{"formula": "amorphous InGaZnO_x (In/Ga/Zn molar ratio 5/1/6)", "case": "O atom (neighbours Zn at 2.00 Å (which has 3 O), In at 2.11 Å (5 O), Zn at 2.17 Å (5 O), In at 2.31 Å (6 O); 2.94 Å from the defect) at an O vacancy (charge +1; the missing O was bonded to 4 Zn; nearest metals Zn at 1.8 Å, Zn at 1.8 Å, Zn at 1.9 Å, Zn at 2.1 Å and Ga at 3.4 Å)", "xc": "LAK on r²SCAN geometries", "remark": "not checked against measurements; a learned potential made the glass; it may ionize in a larger cell; this form is never the stable one in HSE06", "¹⁷O a_iso [MHz]": -38.8, "¹⁷O hyperfine coupling Axx (smallest-magnitude principal value) [MHz]": -31.7, "¹⁷O hyperfine coupling Ayy (intermediate-magnitude principal value) [MHz]": -32.0, "¹⁷O hyperfine principal value (largest in magnitude) [MHz]": -52.8}
{"formula": "amorphous Ga-Zn oxide (Ga:Zn = 5:1)", "case": "O atom (neighbours Ga at 1.88 Å (which has 4 O), Zn at 2.01 Å (4 O), Ga at 2.05 Å (6 O), Ga at 2.17 Å (4 O); 2.97 Å from the defect) at an O vacancy holding one H (charge 0; as H on metal; the missing O was bonded to 3 Ga and 1 Zn; nearest metals Ga at 1.6 Å, Ga at 1.9 Å, Ga at 2.3 Å, Zn at 2.7 Å and Ga at 3.4 Å)", "xc": "LAK on r²SCAN geometries", "remark": "not checked against measurements; a learned potential made the glass; this form is never the stable one in HSE06", "¹⁷O a_iso [MHz]": -38.3, "¹⁷O hyperfine coupling Axx (smallest-magnitude principal value) [MHz]": -30.3, "¹⁷O hyperfine coupling Ayy (intermediate-magnitude principal value) [MHz]": -30.4, "¹⁷O hyperfine principal value (largest in magnitude) [MHz]": -54.2}
{"formula": "amorphous InGaZnO4 (cooled at 270 K/ps)", "case": "O atom (neighbours Zn at 1.89 Å (which has 4 O), Zn at 1.90 Å (4 O), In at 2.06 Å (5 O); 2.43 Å from the defect) at interstitial H (charge 0; as H on metal; nearest metals Zn at 1.8 Å, In at 2.1 Å, In at 2.7 Å, Ga at 3.2 Å and In at 3.5 Å)", "xc": "HSE06 on r²SCAN geometries", "remark": "a learned potential made the glass; the structure isn't a minimum in HSE06; this form is never the stable one in HSE06", "¹⁷O a_iso [MHz]": -26.8, "¹⁷O hyperfine coupling Axx (smallest-magnitude principal value) [MHz]": -2.8, "¹⁷O hyperfine coupling Ayy (intermediate-magnitude principal value) [MHz]": -3.0, "¹⁷O hyperfine principal value (largest in magnitude) [MHz]": -74.5}
{"formula": "amorphous In-Ga oxide (In:Ga = 1:2)", "case": "O atom (neighbours Ga at 1.89 Å (which has 4 O), Ga at 1.95 Å (3 O), In at 2.16 Å (5 O), In at 2.28 Å (7 O); 3.01 Å from the defect) at an O vacancy holding one H (charge 0; as H on metal; the missing O was bonded to 2 Ga; nearest metals Ga at 1.6 Å, Ga at 1.9 Å, Ga at 2.6 Å, In at 3.2 Å and Ga at 3.5 Å)", "xc": "DFT (r2SCAN)", "remark": "not checked against measurements; a learned potential made the glass; it may ionize in a larger cell; this form is never the stable one in HSE06", "¹⁷O a_iso [MHz]": -68.3, "¹⁷O hyperfine coupling Axx (smallest-magnitude principal value) [MHz]": -61.9, "¹⁷O hyperfine coupling Ayy (intermediate-magnitude principal value) [MHz]": -62.1, "¹⁷O hyperfine principal value (largest in magnitude) [MHz]": -81.0}